Calculated properties

interstitial hydrogen close to the interface of amorphous Al₂O₃ with the (001) face of In₂O₃ in the bixbyite structure, 7.3 Å into bixbyite In₂O₃ from interface 1, bonded to 1 O in charge state +1 and to 2 In in charge state -1
functional: hybrid DFT (HSE06)
remark: one site in one model; one charge is only metastable; its depth differs with its charge; this method missed its lab check
+1/-1 trap level above the valence band edge of amorphous Al₂O₃: 3.89 eV
(+1/-1) charge transition level below the CBM of amorphous Al₂O₃: 1.55 eV